Simulation summary

Compound, Symmetry, Case, Method, Remark, Result
amorphous indium gallium zinc oxide with an atomic ratio of In:Ga:Zn = 1:3:2, -, "O atom (bonded to 1 In, 1 Ga and 2 Zn at 1.83 to 2.30 Å), defect-free quenched configuration #5", DFT (r2SCAN), such values missed their lab check; a learned potential made the glass, quadrupole coupling C_Q of ¹⁷O -3.21 MHz; field-gradient asymmetry η 0.42
interstitial fluorine in amorphous indium gallium zinc oxide (In:Ga:Zn = 1:4:1), -, "site occupied as fluoride at defect charge -1, F sitting 1.98 and 2.32 Å from two Ga cations and 2.20 Å from one In, electron chemical potential at the CBM, ½F2 reference state", HISS, a learned potential made the glass; not checked against measurements; one site in one model; includes a lasting rearrangement of the glass, formation energy (charge -1) -4.22 eV
o-hafnium oxide, No. 29, "O vacancy complexed with a Si atom occupying a Hf lattice site (V_O–Si_Hf), ground-state configuration in each charge state", hybrid DFT (HSE06), not checked against measurements, "change in formation energy at a hydrostatic volume change of -1.5% (charge +2, Fermi level at the valence band top) -59 meV; change in formation energy at a hydrostatic volume change of +1.5% (charge +2, Fermi level at the valence band top) 18 meV; change in formation energy at -2% biaxial strain in the (001) plane (charge +2, Fermi level at the valence band top) -180 meV; change in formation energy at +2% biaxial strain in the (001) plane (charge +2, Fermi level at the valence band top) -105 meV; change in formation energy at -1% strain under uniaxial stress along [100] (charge +2, Fermi level at the valence band top) 25 meV; change in formation energy at +1% strain under uniaxial stress along [100] (charge +2, Fermi level at the valence band top) -54 meV"
amorphous form of InGaZnO4, -, "Zn atom (bonded to 4 O; 2.81 Å from the defect) at an O vacancy holding two H (charge +2; as one H on metal and a hydroxyl; the missing O was bonded to 3 In and 1 Zn; nearest metals In at 2.0 Å, In at 2.3 Å, In at 2.4 Å, Zn at 2.4 Å and Zn at 3.0 Å)", LAK on r²SCAN geometries, such values missed their lab check; a learned potential made the glass, quadrupole coupling C_Q of ⁶⁷Zn 28.7 MHz